DFT results

| Compound | Space group | Theory | Remark | CBM effective mass [m0] |
|---|---|---|---|---|
| MgCdZn4O6 | Cm | vdW-DF-cx | - | 0.17 |
| NaLiH2 | P4/mmm | PBE | doubtful | 0.47 |
| CsSrCl3 | Cmcm | PBE+D3(BJ) | - | 0.42 |
| HfTiCl8 | P2 | PBE+D3(BJ) | doubtful | 4.97 |
| InGa4As5 | I-4 | PBEsol | doubtful: the gap is so narrow that the bands may be inverted | 0.01 |
| CsKAgGaF6 | F-43m | WC | - | 0.44 |
| La3ScCo4Te4 | P-43m | PBE | - | 0.65 |
| SnHfGe2O8 | P2 | r2SCAN+rVV10 | - | 0.31 |